Computed values

According to HSE06 hybrid DFT, trigonal V3TaGe2C2 in P3m1 has a computed band gap Eg of 0.00 eV.

According to DD-RSH-CAM, TlInSeCl6 in I-4 (-1.6% uniaxial strain along [001]) has a computed band gap Eg of 3.47 eV.

According to r2SCANh, triclinic GaInAg2SSe3 in P1 has a computed band gap Eg of 1.39 eV.

According to HSE06 hybrid DFT, cubic Ir4Zr3HfAs4 in P-43m has a harmonic mean of the directional hole effective masses of 0.232 m_0 and an energy relative to the composition-weighted average of ZrIrAs and HfIrAs in their F-43m forms of -0.739 meV atom⁻¹.

At the DFT (PBEsol) level, K2TlCl3 in Immm (+1% biaxial strain in the (100) plane) shows an E_strain of 0.638 meV atom⁻¹ and a half-trace of the in-plane stress tensor (compression negative) of 0.326 GPa.

At the MS1 level, orthorhombic AlGa2BP4 in Amm2 shows an average volume per atom of 18.1 Å3/atom.

At the DFT (PBEsol) level, monoclinic ZnSn2Pb3Te6 in C2/m (remark: doubtful: differences from other cells or methods may come from unequal k-meshes, smearings or other settings; without LO-TO splitting) shows an ω_max(Γ) of 122 1/cm.

According to PET-OMat-S (machine-learned potential), tetragonal Pd8Co in I4/mmm has a formation energy from the elements of 0.00 eV per atom.

At the HISS level, 3R-CuYO2 (-2% uniaxial strain along [11-20]) shows a computed lowest direct bandgap of 4.622 eV.

At the DFT (PBEsol) level, tetragonal Al2BP3 in I-4m2 (+4.5% shear strain between [001] and [110]) shows an E_strain of 7.481 meV atom⁻¹ and a tangential stress of 3.093 GPa.

At the DFT (PBEsol) level, orthorhombic VMgO3 in Cmcm (+1.6% biaxial strain in the (100) plane) shows a maximum atom-resolved spin moment of 0.760 Bohr magnetons, an E_strain of 5.697 meV atom⁻¹ and a half-trace of the in-plane stress tensor (compression negative) of 4.037 GPa.

At the PET-OMat-S (machine-learned potential) level, cubic NiIrBa2O6 in Fm-3m (+2% biaxial strain in the (001) plane) shows an average volume per atom of 13.9 Å3/atom.

At the PET-OMAD-S (machine-learned potential) level, monoclinic Al3InP4 in Pm shows a K0 of 77 GPa.

According to TM, orthorhombic PtAl in Pmma (remark: doubtful: it includes the strain energy of another functional's geometry) has a formation energy from the elements of -0.89 eV per atom. As measured, PtAl (P213) has a formation enthalpy of -47.95 kcal/mol (298 K).

At the PET-MAD-S 1.6 (machine-learned potential) level, Ga3AlAs3Sb in R3m shows a K0 of 60 GPa.

At the r2SCAN+SOC level, tetragonal Au4MnHf in P4/mmm shows a magnetic moment of 0.70 μB per atom.

At the HSE06+D3(BJ) level, trigonal GeGaAsSe in P3m1 (remark: doubtful: it includes the strain energy of another functional's geometry) shows a formation energy from the elements of -0.33 eV per atom.

According to r2SCAN meta-GGA, Mg2CdZnSe4 in Pmm2 has a calculated density of 4.338 g/cm³, a mean distance to the closest neighbouring atom of 2.526 angstrom, a lattice parameter along the a axis of 4.180 angstrom, a b of 8.410 angstrom, a lattice constant c of 5.905 angstrom and a mean interatomic distance between selenium and its 4 nearest neighbouring atoms of 2.566 angstrom.

According to DFT (PBEsol), monoclinic Hf2SrBa3S8 in C2 has a lowest Γ-point phonon frequency excluding acoustic modes (imaginary reported as negative) of 47.03 1/cm, a mean high-frequency relative permittivity of 4.981 and a n∞ (orientational average) of 2.232.

According to DFT (PBEsol), orthorhombic GaIn3P2As2 in Amm2 has an average volume per atom of 25.4 Å3/atom.

According to HSE12s, rock-salt CaO has a computed lowest direct bandgap of 6.075 eV. When CaO (Fm-3m) is measured, the smallest direct gap is 6.88 eV (NaCl structure, 2 K, at X).

At the revTPSS level, Ba4Sr2Te3S3 in Cm (remark: doubtful: it includes the strain energy of another functional's geometry) shows an energy relative to the composition-weighted average of Ba2SrS3 and Ba2SrTe3 in their P-3m1 forms of 57.65 meV atom⁻¹.

According to DFT (PBEsol), tetragonal ZnCa2NSb in P4/mmm has a lowest Γ-point phonon frequency excluding acoustic modes (imaginary reported as negative) of 44.40 1/cm.

At the r2SCAN meta-GGA level, hexagonal Al2AuAgO4 in P-6m2 (at 10 GPa) shows a lattice parameter along the a axis of 2.835 angstrom, a lattice constant c of 12.11 angstrom, a calculated density of 8.330 g/cm³, a mean distance to the closest neighbouring atom of 1.938 angstrom, a shortest Al–neighbor distance in the first coordination shell of 1.888 angstrom and a maximum distance from Al to its first-shell neighbors of 1.892 angstrom.

According to HSE06 hybrid DFT, cubic WSe3 in Pm-3m (+0.8% biaxial strain in the (001) plane) has a half-trace of the in-plane stress tensor (compression negative) of 1.379 GPa.

At the HSE06 hybrid DFT level, wolframite TaInO4 (+1% uniaxial strain along [010], other dimensions held) shows a computed lowest direct bandgap of 5.492 eV.

At the r2SCAN+D3(BJ)-ATM level, monoclinic CH5NO2 in Pc (at 2 GPa) shows an average volume per atom of 7.7 Å3/atom.

At the RS-DDH level, monoclinic Zn2HgS3 in Cm shows a computed band gap Eg of 1.83 eV.

According to r2SCAN meta-GGA, tetragonal GaAlIn2Te4 in I-42m has a lowest Γ-point phonon frequency excluding acoustic modes (imaginary reported as negative) of -34.47 1/cm.

According to DFT (PBEsol), rhombohedral InCdPSe in R3m has a formation energy from the elements of -0.37 eV per atom.

According to PET-MAD-S 1.6 (machine-learned potential), monoclinic VNbB8 in C2/m has a K0 of 255 GPa.

According to DFT-LDA, tetragonal Nb2Ge3 in I4/mmm has a density of states N(E) averaged over approximately EF ± 0.2 eV of 0.515 states/eV per atom.